Compound & Case & Theory & Remark & Result \\
\hline
5-layer stack of WS2 in AbA BcB CaC BcB CaC stacking & stacking order: bottom → top, anions: uppercase & r2SCAN+rVV10 & not checked against measurements & mean electrostatic potential at layer 5's atoms minus layer 4's (from the bottom) -60.6 mV; electron transfer upward from layer 4 to layer 5 1.74 ×10¹² cm⁻² \\
7-layer stack of BN in Ab Bc Ca Ab Bc Ca Ab stacking & stacking order: bottom → top, anions: uppercase & r2SCAN+rVV10 & not checked against measurements & mean electrostatic potential at layer 5's atoms minus layer 4's (from the bottom) 124.9 mV; electron transfer upward from layer 4 to layer 5 -3.24 ×10¹² cm⁻²; mean electrostatic potential at layer 6's atoms minus layer 5's (from the bottom) 122.1 mV; electron transfer upward from layer 5 to layer 6 -3.21 ×10¹² cm⁻²; mean electrostatic potential at layer 7's atoms minus layer 6's (from the bottom) 93.6 mV; electron transfer upward from layer 6 to layer 7 -2.95 ×10¹² cm⁻² \\
5-layer stack of WSe2 in AbA BcB CbC BcB CaC stacking & stacking order: bottom → top, anions: uppercase & r2SCAN+rVV10 & not checked against measurements & mean electrostatic potential at layer 5's atoms minus layer 4's (from the bottom) -53.6 mV; electron transfer upward from layer 4 to layer 5 1.48 ×10¹² cm⁻² \\
5-layer stack of MoS2 in AbA BcB CbC BaB AbA stacking & stacking order: bottom → top, anions: uppercase & r2SCAN+rVV10 & not checked against measurements & mean electrostatic potential at layer 5's atoms minus layer 4's (from the bottom) -8.6 mV; electron transfer upward from layer 4 to layer 5 0.05 ×10¹² cm⁻² \\